In2AlAs3 (indium aluminum arsenide) [P3m1, trigonal]; GW (G0W0 from PBEsol); theoretical band gap 0.80 eV
intermetallic LiMgBi [P4/nmm, tetragonal]; PET-OMat-S (machine-learned potential); volume 23.5 Å³ per atom